DFT results

When tetragonal Nb6Ta (#139) (+2.4% biaxial strain in the (001) plane) is calculated with PBEsol, the density of states within about 0.2 eV of the Fermi level is 1.513 states/eV per atom and the mean in-plane stress, positive in tension is 4.606 GPa.

When cubic InRu2Ta (#225) (+4.5% shear strain between [110] and [001]) is calculated with LDA (remark: doubtful: the average over energy may be far from the value at the Fermi level itself, and can even change the other way), the density of states within about 0.2 eV of the Fermi level is 0.129 states/eV per atom.

When tetragonal CoNi5Pt2 (#139) (+0.75% uniaxial strain along [001]) is calculated with LDA, the density of states within about 0.2 eV of the Fermi level is 1.456 states/eV per atom, the spin polarisation near the Fermi level is -62.99 % and the largest spin moment on one atom is 1.812 μB.

We ran LDA on Ag2Cu5 (I4/mmm) and found that its density of states within about 0.2 eV of the Fermi level is 0.288 states/eV per atom.

We ran rev-vdW-DF2 on monoclinic PtS4Ta (#10) (on the lattice of TaPtSe4) and found that its density of states within about 0.2 eV of the Fermi level is 0.543 states/eV per atom.

We ran PBEsol+SOC on cubic PoSe3 (#229) (+1.5% biaxial strain in the (001) plane) and found that its density of states within about 0.2 eV of the Fermi level is 0.554 states/eV per atom and its mean Fermi velocity is 10.62 10⁵ m/s.

We ran vdW-DF on monoclinic CoCu6 (#12) and found that its density of states within about 0.2 eV of the Fermi level is 0.558 states/eV per atom, its spin polarisation near the Fermi level is -41.95 % and its largest spin moment on one atom is 1.367 μB.

We ran GFN1-xTB (tight binding) on rhombohedral AlB4NP4 (#160) (at 10 GPa) and found that its density of states within about 0.2 eV of the Fermi level is 0.334 states/eV per atom.

We ran r2SCAN on tetragonal MgPdPt4Sb (#123) (-0.75% biaxial strain in the (001) plane) and found that its density of states within about 0.2 eV of the Fermi level is 0.341 states/eV per atom, its energy relative to the unstrained cell is 1.428 meV/atom and its mean in-plane stress, positive in tension is -1.615 GPa.

We ran WC on hexagonal Co3Ta (#194) and found that its density of states within about 0.2 eV of the Fermi level is 0.930 states/eV per atom.

When tetragonal BaNa4Y4 (#139) is calculated with r2SCAN, the density of states within about 0.2 eV of the Fermi level is 1.115 states/eV per atom, the elastic constant C11 is 42.67 GPa, the elastic constant C12 is -0.15 GPa, the elastic constant C13 is 12.59 GPa, the elastic constant C33 is 34.62 GPa and the elastic constant C44 is 10.57 GPa.

When cubic GeSbZr6 (#200) is calculated with optB88-vdW, the density of states within about 0.2 eV of the Fermi level is 1.311 states/eV per atom.

When HfNbZn6 (P4/mmm) is calculated with r2SCAN, the density of states within about 0.2 eV of the Fermi level is 0.460 states/eV per atom.

When cubic Be2Si (#225) is calculated with LAK, the density of states within about 0.2 eV of the Fermi level is 0.113 states/eV per atom.

We ran r2SCAN on trigonal AgFeO6Ta (#149) and found that its density of states within about 0.2 eV of the Fermi level is 0.317 states/eV per atom, its spin polarisation near the Fermi level is 42.02 % and its largest spin moment on one atom is 2.560 μB.

We ran PBEsol on Co3GeO4 (I-42m) and found that its density of states within about 0.2 eV of the Fermi level is 0.439 states/eV per atom, its spin polarisation near the Fermi level is -88.76 % and its largest spin moment on one atom is 2.171 μB.

When Ti3Pd4 (I4/mmm) is calculated with WC, the density of states within about 0.2 eV of the Fermi level is 0.977 states/eV per atom.

We ran r2SCAN+SOC on Ta4B3P (R-3m) and found that its density of states within about 0.2 eV of the Fermi level is 0.208 states/eV per atom.

When Au3AgIn3Sb2 (I-4m2) (-1% biaxial strain in the (110) plane) is calculated with r2SCAN, the density of states within about 0.2 eV of the Fermi level is 0.266 states/eV per atom, the energy relative to the unstrained cell is 0.798 meV/atom and the mean in-plane stress, positive in tension is -0.616 GPa.

We ran PBEsol on rhombohedral AIS (#166) (at 4 GPa) and found that its density of states within about 0.2 eV of the Fermi level is 0.194 states/eV per atom and its mean Fermi velocity is 3.650 10⁵ m/s.

We ran r2SCAN+D3(BJ)-ATM+SOC on TaSbRh6 (P4/mmm) (-3.6% uniaxial strain along [110], other dimensions held) and found that its density of states within about 0.2 eV of the Fermi level is 0.554 states/eV per atom.

When Fe6In2N (P4/mmm) is calculated with r2SCAN, the density of states within about 0.2 eV of the Fermi level is 0.547 states/eV per atom, the spin polarisation near the Fermi level is -60.55 % and the largest spin moment on one atom is 2.763 μB.

When tetragonal Co2GaHf2InIr2 (#115) is calculated with LDA, the density of states within about 0.2 eV of the Fermi level is 0.611 states/eV per atom.

When rhombohedral RhTa (#166) is calculated with HSE06, the density of states within about 0.2 eV of the Fermi level is 1.017 states/eV per atom, the mean Fermi velocity is 5.062 10⁵ m/s and the energy relative to the Pmma structure is 348.7 meV/atom.